Within r2SCAN meta-GGA, TiMoSi₂ (titanium molybdenum silicide) (space group Pnma) is found to have an E_form of -0.46 eV/atom.
Ba2CrRuO6 (space group P-6m2) was studied in r2SCAN meta-GGA, where its E_form equals -2.41 eV/atom.
Within r2SCAN meta-GGA, AlHfVO₆ (aluminum hafnium vanadium oxide) (space group Cm) is found to have an E_form of -3.10 eV/atom.
Within r²SCAN+rVV10, ZrWS5 (space group Pc) is found to have an E_form of -1.19 eV/atom.
Be4SiP4 (space group P-42m) was studied in SCAN, where its E_form equals -0.36 eV/atom.
HgNiSe2 (space group P-1) (no spin) was studied in r²SCAN+rVV10, where its E_form equals -0.24 eV/atom.
B₂Be₂O₅ (space group C2) was studied in r2SCAN meta-GGA, where its E_form equals -2.64 eV/atom.
FIrO₃ (space group P2₁/c) was studied in r²SCAN+rVV10, where its E_form equals -0.87 eV/atom.
Within r2SCAN meta-GGA, cubic Ca₂Ge is found to have an E_form of -0.72 eV/atom.
Ga₂ReN₃ (gallium rhenium nitride) (space group P6₃/mmc) was studied in r2SCAN meta-GGA, where its E_form equals -0.11 eV/atom.
Within r²SCAN+U, CuO (copper oxide) (space group P2₁/c) is found to have an E_form of -0.79 eV/atom. As measured, CuO (C2/c) has a formation enthalpy of -37.2 kcal/mol (298 K).
Within r²SCAN+rVV10, TiSe₂ (titanium selenide) (space group Fd3̄m) is found to have an E_form of -1.28 eV/atom.
Within r2SCAN meta-GGA, alpha-NbO2 (space group I41/a) (no spin) is found to have an E_form of -2.79 eV/atom. Experimentally, NbO2 (I41/a) has a formation enthalpy of -812 kJ/mol (298 K).
α-NaAlO2 (space group R-3m) was studied in r²SCAN+U, where its E_form equals -2.86 eV/atom. In experiments on NaAlO2 (Pna21), the formation enthalpy is -1137.3 kJ/mol (298 K).
Within r²SCAN+rVV10, BiRh3S6 (space group Pca21) is found to have an E_form of -0.53 eV/atom.
CaO₃Si (space group R3̄) was studied in r2SCAN meta-GGA, where its E_form equals -3.22 eV/atom. Experimentally, CaO3Si (wollastonite, P-1) has a formation enthalpy of -1631.5 kJ/mol (298 K, assessed for consistency with phase equilibria).
Within r²SCAN+U, Mn₆Fe₁₇O₃₂ (manganese iron oxide) (space group P1̄) is found to have an E_form of -1.74 eV/atom.
Within r²SCAN+rVV10, Bi₄S₅Te (space group Pmc2₁) is found to have an E_form of -0.40 eV/atom.
Within r²SCAN+U, ErNi₂ScO₅ (erbium nickel scandium oxide) (space group P2₁/c) is found to have an E_form of -2.74 eV/atom.
AgCrVO₄ (silver chromium vanadium oxide) (space group P2₁/m) was studied in r²SCAN+U, where its E_form equals -1.97 eV/atom.
Within r2SCAN meta-GGA, TiSi2N4 (space group P4122) is found to have an E_form of -1.17 eV/atom.
C₂MoSi (space group R3m) was studied in r2SCAN meta-GGA, where its E_form equals 0.15 eV/atom.
Cu₅S₄Se (space group I4/mmm) was studied in r²SCAN+rVV10, where its E_form equals -0.18 eV/atom.
anti-bixbyite Be₃P₂ was studied in r2SCAN meta-GGA, where its E_form equals -0.30 eV/atom.
Within r2SCAN meta-GGA, TaN₂ (tantalum nitride) (space group C2/m) is found to have an E_form of -1.05 eV/atom.
Within r2SCAN meta-GGA, Ca₂CrH₆ (calcium chromium hydride) (space group Fm3̄m) is found to have an E_form of -0.47 eV/atom.
Within HSE06+D3, InTaS₄ (indium tantalum sulfide) (space group P2/c) is found to have an E_form of -0.80 eV/atom.
FeNi₂Cu intermetallic (space group P4/mmm) was studied in r2SCAN meta-GGA, where its E_form equals -0.02 eV/atom.
Within r2SCAN meta-GGA, Fe2P-type O₂Zr is found to have an E_form of -3.62 eV/atom. In the lab, O2Zr (phase not stated) shows a formation enthalpy of -1084.4 kJ/mol.
Rh₂RuTe₆ (rhodium ruthenium telluride) (space group P3̄1m) was studied in r²SCAN+rVV10, where its E_form equals -0.35 eV/atom.
Within HSE06+D3, Bi2CoSnO6 (space group P21/c) is found to have an E_form of -1.42 eV/atom.
Within r²SCAN+rVV10, Nb₂OTe₂ (space group P2/m) is found to have an E_form of -1.16 eV/atom.